Within DFT (LDA), B₂CS in I4̄2d is found to have a theoretical band gap of 1.20 eV.
Within optB88-vdW, NiCuCaP₂ in I4̄m2 is found to have a theoretical band gap of 0.00 eV.
Al₂Ga₂NP₃ in C2 was studied in DFT-HSE06, where its theoretical band gap equals 1.73 eV.
In experiments on PdSe (B34, P42/m), the band gap is 0.2 eV (polycrystal, thermal gap, n-type). Within DFT-HSE06, PdSe in P42/mmc is found to have a theoretical band gap of 0.00 eV.
Sc₂CsRbSe₄ in P6̄m2 was studied in DFT-HSE06, where its theoretical band gap equals 2.30 eV.
Within DFT-PBEsol, IrBaAgH₆ in F4̄3m is found to have a theoretical band gap of 2.95 eV.
Within DD-RSH-CAM, Cu2B2S3Se in C2 (-2% biaxial strain in the (001) plane) is found to have a theoretical band gap of 2.82 eV.
CuLaP in I4₁md was studied in vdW-DF-cx, where its theoretical band gap equals 0.00 eV.